Task: estimate the LDA result for Zn2PbSiSbP3 (P1, #1) (remark: doubtful: it includes the strain energy of another functional's geometry).
Answer: ΔHf 0.0 eV atom⁻¹

Q: What does PET-MAD-S 1.6 (machine-learned potential) give for ZrGaAl (Pmma) (remark: doubtful: it relaxed to a cell whose proportions differ from the given one's by over 8%)?
A: The lowest optical phonon frequency at Γ (imaginary shown as negative) is 67.66 cm^-1.

Q: What does HSE06 give for BaAlSn (P-6m2, #187)?
A: The D(E) averaged from about 0.2 eV below to about 0.2 eV above EF is 0.400 states/eV per atom and the ⟨vF⟩ is 6.041 10⁵ m/s.

Task: estimate the PBEsol result for SnGe8Pb3 (Pmm2).
Answer: first-shell Ge bond distance (max.) 2.708 Å

Task: estimate the LAK result for ReB3 (R-3m).
Answer: D(E) averaged from about 0.2 eV below to about 0.2 eV above EF 0.312 states/eV per atom

Q: What does TPSS give for MgCdS2 (P-4m2, #115) (-1.2% isotropic strain within the (001) plane)?
A: The calculated minimum vertical band gap is 2.231 eV.

Q: What does HSE06 give for Ga4NP2As (R3m)?
A: The average volume per atom is 19 Å³ per atom.

Q: What does LDA give for NaIrSe2 (R3m, #160)?
A: The directionally averaged hole effective mass (harmonic mean) is 0.952 m_e.

Task: estimate the r2SCAN+SOC result for Mo2SbP (Pmn21).
Answer: D(E) averaged from about 0.2 eV below to about 0.2 eV above EF 0.505 states/eV per atom

Q: What does r2SCAN give for ZnY2 (P4/mmm)?
A: The ΔHf is -0.3 eV atom⁻¹.

Task: estimate the PBEsol result for RuSi2 (P4/mmm, #123) (remark: without LO-TO splitting).
Answer: highest optical phonon frequency at Γ 565 cm^-1

Task: estimate the PET-OMat-S (machine-learned potential) result for Cd6SSe5 (P3m1, #156).
Answer: Tr(κL)/3 at room temperature 6.541 W/m-K, in-plane (⊥ c) lattice thermal conductivity at room temperature 6.408 W/m-K, c-axis κ_lat at room temperature 6.808 W/m-K and average κL at room temperature (isotopically pure) 6.686 W/m-K